Calculated properties

compound	symmetry	theory	result
tetragonal Au1 Cu2 Zn1	P4/mmm	r2SCAN	electron occupation of the 3d subshell per copper atom 9.8; Cu 3d-band center vs. EF (occupied states) -3.01 eV; electron occupation of the 5d subshell per gold atom 9.7; Au 5d-band center vs. EF (occupied states) -5.41 eV; electron occupation of the 3d subshell per zinc atom 10; Zn 3d-band center vs. EF (occupied states) -7.82 eV
triclinic Cr1 La2 O2 Se2	P-1	r2SCAN	stiffness matrix element C11 139 GPa; stiffness matrix element C12 39.9 GPa; stiffness matrix element C13 52.1 GPa; stiffness matrix element C22 169 GPa; stiffness matrix element C23 54.1 GPa; stiffness matrix element C33 107 GPa
monoclinic As1 Bi1 O3	P2_1/c	r2SCAN+rVV10	electron occupation of the 6s subshell per bismuth atom 1.8; Bi 6s-band center vs. VBM (occupied states) -8.77 eV; electron occupation of the 6p subshell per bismuth atom 1.4; Bi 6p-band center vs. VBM (occupied states) -4.06 eV; electron occupation of the 4s subshell per arsenic atom 1.3; As 4s-band center vs. VBM (occupied states) -7.28 eV
triclinic F6 In1 Li2 V1	P1	HSE06	max. abs. magnetic moment per V atom (within atomic spheres) 1.50 μB
orthorhombic LiBr·H2O	Cmcm	HSE06	computed lowest direct bandgap 5.73 eV; computed electronic band gap Eg with SOC included 5.70 eV
tetragonal Al1 F1 H4 K2	P4/mmm	r2SCAN	E_form -0.92 eV atom⁻¹
La3CuO6	Cmc21	r2SCAN	CBM effective mass 11.00 m0
K2Ca2US6	C2/m	r2SCAN+rVV10	E_form -1.83 eV atom⁻¹
tetragonal Au6 Mg1 Sn1	P4/mmm	r2SCAN	N(EF) 0.32 per eV per atom
chalcopyrite ZnGeAs2	I-42d	r2SCAN	ab-plane effective electron mass 0.053 m0; electron effective mass along c 0.048 m0
monoclinic Ag3 Ba6 Ni1	P2_1/c	r2SCAN	E_form -0.10 eV atom⁻¹
tetragonal Hf1 Te1	I4_1md	r2SCAN	intensity reflection coefficient at 450 nm 44 %; intensity reflection coefficient at 550 nm 43 %; intensity reflection coefficient at 633 nm 47 %; intensity reflection coefficient at 650 nm 47 %